DFT results

YZn2 (P-62m); DFT-r2SCAN; ab-plane electron-phonon resistivity at 300 K: 74.56 uOhm cm; ρph(300 K) along c: 60.24 uOhm cm; total EPC strength λ: 0.926; electron mean free path at 300 K: 2.449 nm
Cs2HgF5 (P4/mmm); DFT-HSE06; volume: 24.3 Å3/atom